DFT-r2SCAN run on Ru2TiSi (Fm-3m) (remark: may be too low, without LO-TO splitting) finished: maximum phonon frequency = 444 1/cm
DFT-r2SCAN run on BiCu2O2(AsO4) (Pnma) finished: maximum phonon frequency = 896 1/cm, highest LO phonon frequency at Γ = 896 1/cm, average phonon frequency = 349 1/cm, Debye temperature from the mean lattice vibrational frequency = 669 K, max. phononic bandgap width = 90 1/cm, zero-point energy (ZPE) = 64.9 meV atom⁻¹